rigid-ion Morse (force field) predicts that Sr2ZrSnO6 (I4/m) (remark: without LO-TO splitting) has a highest Γ-point phonon frequency of 903 cm^-1.

HSE06@PBE gives trigonal Lu1 O3 Y1 (P3m1) (+2% (11-20) biaxial strain, out-of-plane dimension fixed) a calculated energy band gap of 5.6 eV.